First-principles data

Q: What does GGA-PBEsol give for Ge9Si in R3m ([1-100]–[0001] shear strain: +1.5%)?
A: The E_strained − E_unstrained is 0.719 meV atom⁻¹ and the σ_shear is 0.625 GPa.

Task: estimate the GFN1-xTB (tight binding) result for face-centered cubic palladium (uniaxially strained by -0.5% along [111]).
Answer: E_strained − E_unstrained 0.036 meV atom⁻¹ and uniaxial normal stress (compression negative) -0.363 GPa